Simulation summary

AlN [F-43m] by HSE06+SOC -> calculated band gap Eg 4.52 eV; vs experimental value: band gap = 5.34 eV (zincblende)
orthorhombic Zn₅Pt₅Li₂ [#35] by PBEsol -> a 5.339 Å, unit-cell parameter b 8.498 Å, unit-cell parameter c 8.688 Å, ρ 11.09 g/cm^3, ⟨dNN⟩ 2.554 Å, d_min(Pt–first shell) 2.511 Å
rhombohedral LiAsF₆ [#148] by r²SCAN+rVV10+SOC -> effective mass of electrons 0.93 m_0
orthorhombic AlGaNAs [#25], lattice parameters set to GaAlNP values by BLYP -> calculated band gap Eg 0.00 eV